DFT results

PBE run on SnSi4C5 (space group I-4m2), +1.5% biaxial strain in the (001) plane finished: lowest optical phonon at the zone centre (negative if imaginary) = 142.0 cm⁻¹
PET-OMAD-S (machine-learned potential) run on α-alane (aluminium hydride), uniaxial strain ε = -2% along [0001] finished: lowest optical phonon at the zone centre (negative if imaginary) = 290.6 cm⁻¹
PBEsol run on α-potassium hydrogen fluoride (space group I4/mcm), uniaxial strain ε = -1.5% along [110] finished: lowest optical phonon at the zone centre (negative if imaginary) = 100.3 cm⁻¹, mean electronic relative permittivity = 1.945, long-wavelength refractive index (mean over directions) = 1.395; vs observed: unstrained KHF2 (I4/mcm): refractive index = 1.354 (single crystal, at 589 nm, in the basal plane)
PET-OMat-S (machine-learned potential) run on ScV₂N₂I (space group P6̄m2) finished: lowest optical phonon at the zone centre (negative if imaginary) = 49.00 cm⁻¹
PET-OMAD-S (machine-learned potential) run on D022 NbGa₃ finished: lowest optical phonon at the zone centre (negative if imaginary) = 94.02 cm⁻¹
MACE-MPA-0 (machine-learned potential) run on In₃Al₄P₄As₃ (space group R3m) finished: lowest optical phonon at the zone centre (negative if imaginary) = 32.70 cm⁻¹
CHGNet 0.3.0 (machine-learned potential) run on NaYAsBr (space group P4/mmm), -1% biaxial strain in the (001) plane finished: lowest optical phonon at the zone centre (negative if imaginary) = 47.78 cm⁻¹
PBE run on GeSi₅ (space group P3m1), external pressure of 1 GPa finished: lowest optical phonon at the zone centre (negative if imaginary) = 60.77 cm⁻¹
LDA run on ordered Ge₀.₇₅Si₀.₂₅ (space group P6̄m2), uniaxial strain ε = +2% along [0001] finished: lowest optical phonon at the zone centre (negative if imaginary) = 54.66 cm⁻¹
PET-OMAD-S (machine-learned potential) run on AlB₃As₄ (space group P4̄3m) finished: lowest optical phonon at the zone centre (negative if imaginary) = 128.4 cm⁻¹
CHGNet 0.3.0 (machine-learned potential) run on CaTi₂GeO₆ (space group Fm3̄m), external pressure of 3 GPa finished: lowest optical phonon at the zone centre (negative if imaginary) = -328.1 cm⁻¹
SevenNet-0 (machine-learned potential) run on Cu2Co3 (space group P-3m1) finished: lowest optical phonon at the zone centre (negative if imaginary) = -67.37 cm⁻¹